InGaAl8As8Sb2 in Pm by DFT-HSE06 → energy of formation -0.50 eV/atom
NiAlS₂ in I-42d, no. 122 by PET-OMat-S (machine-learned potential) → energy of formation -0.69 eV/atom
Y₂Sc₄Sn₃O₂ in I4/mmm, no. 139 by DFT-HSE06 (remark: doubtful: it includes the strain energy of another functional's geometry) → energy of formation -1.67 eV/atom
ZrCuGa in Pnma, no. 62 by DFT-r2SCAN → energy of formation -0.51 eV/atom
Au2SeCl2 in P-1 by DFT-PBEsol → energy of formation -0.25 eV/atom
Si₂CSn in Ama2, no. 40 by DFT-r2SCAN → energy of formation 0.48 eV/atom
RhNi3Pt in Cm by MACE-MPA-0 (machine-learned potential) → energy of formation -0.03 eV/atom
Hf₃TiCrN₄ in Cm, no. 8 by DFT-PBEsol → energy of formation -1.51 eV/atom
ThIr₂Ge₂ in P4/nmm, no. 129 by DFT-r2SCAN → energy of formation -0.89 eV/atom
ZrNbNiP in P2₁/m, no. 11 by DFT-HSE06 (remark: doubtful: it includes the strain energy of another functional's geometry) → energy of formation -0.96 eV/atom
CaPtSiGe2 in I4mm by DFT-HSE06 (remark: doubtful: it includes the strain energy of another functional's geometry) → energy of formation -0.62 eV/atom
ZrMo6P4 in P-6m2 by DFT-PBEsol → energy of formation -0.68 eV/atom
CoPt3 in R-3m by DFT-PBEsol → energy of formation -0.04 eV/atom
CsS in P-62m by PET-OMAD-S (machine-learned potential) → energy of formation -1.00 eV/atom
CaLa₂Ag₃Au₃ in P-62m, no. 189 by MS-B86bl (remark: doubtful: it includes the strain energy of another functional's geometry) → energy of formation -0.57 eV/atom
V3Te2 in I4/mmm by r2SCAN+rVV10 (remark: doubtful: it includes the strain energy of another functional's geometry) → energy of formation -0.24 eV/atom